Calculations on monoclinic cesium strontium neptunium bromide (CsSrNpBr6) (space group Cc) with r2SCAN+rVV10 yield a cohesive energy of 3.93 eV/atom and a density of 4.71 g/cm³. Calculations on trigonal BrClTh (space group P3m1) with r2SCAN+rVV10 yield a cohesive energy of 4.95 eV/atom and a density of 6.87 g/cm³. Calculations on Sr5MgZn2 (space group I4/mcm) with DFT (r2SCAN) yield a cohesive energy of 1.81 eV/atom, a states at Fermi level of 0.98 per eV per atom and an unenhanced Sommerfeld coefficient of 18.48 mJ/(mol K²). Calculations on K2PaPuO6 (space group P4/mmm) with DFT (r2SCAN) yield a cohesive energy of 5.91 eV/atom and a density of 6.73 g/cm³. With r2SCAN+rVV10, we obtain for monoclinic potassium cerium bismuth telluride (K2CeBiTe4) (space group P2/m) a cohesive energy of 3.53 eV/atom and a density of 5.25 g/cm³. With r2SCAN+rVV10, we obtain for Ba2Bi (space group P4/nmm) a cohesive energy of 3.34 eV/atom. Calculations on trigonal Sr7Ca2 intermetallic (space group P-31m) with DFT (r2SCAN) yield a cohesive energy of 1.88 eV/atom, a states at Fermi level of 0.40 per eV per atom, an unenhanced Sommerfeld coefficient of 8.55 mJ/(mol K²) and a density of 2.37 g/cm³. With DFT (r2SCAN), we obtain for cubic lanthanum aluminum carbide (La6Al2C) (space group Fm-3m) a cohesive energy of 4.55 eV/atom, a states at Fermi level of 0.51 per eV per atom and an unenhanced Sommerfeld coefficient of 10.80 mJ/(mol K²). With DFT (r2SCAN), we obtain for monoclinic cesium europium fluoride (CsEu2F7) (space group C2/m) a cohesive energy of 4.90 eV/atom and a density of 5.07 g/cm³. With DFT (r2SCAN), we obtain for triclinic cesium chromium vanadium selenide (CsCr4VSe8) (space group P-1) a cohesive energy of 3.80 eV/atom and a density of 5.40 g/cm³. With r2SCAN+rVV10, we obtain for trigonal H2NpO6P2 (space group P-3m1) a cohesive energy of 5.34 eV/atom and a density of 4.45 g/cm³.